MoNi9Al2 (P4/mmm) by DFT-r2SCAN -> G-modulus 104 GPa, E 269 GPa, Poisson's coefficient ν 0.29, crystallographic density Dx 8.42 g/cm^3, inverse volume compressibility 219 GPa, elastic anisotropy index Aᵁ 1.0
HgBeSe2 (P-4m2) by DFT-r2SCAN -> G-modulus 26.3 GPa, E 69.3 GPa, Poisson's coefficient ν 0.32, crystallographic density Dx 6.73 g/cm^3, inverse volume compressibility 62.4 GPa, elastic anisotropy index Aᵁ 0.47
K2SnO3 (Pnma) by DFT-r2SCAN -> G-modulus 24.5 GPa, E 63.6 GPa, Poisson's coefficient ν 0.30, crystallographic density Dx 3.88 g/cm^3, inverse volume compressibility 50.5 GPa, elastic anisotropy index Aᵁ 1.5; vs measured: density = 3.83 g/cm³ (X-ray density, X-ray diffraction)
Ag2Mo2O7 (P-1) by DFT-r2SCAN -> G-modulus 17.9 GPa, E 49.0 GPa, Poisson's coefficient ν 0.37, crystallographic density Dx 5.90 g/cm^3, inverse volume compressibility 51.0 GPa, elastic anisotropy index Aᵁ 1.6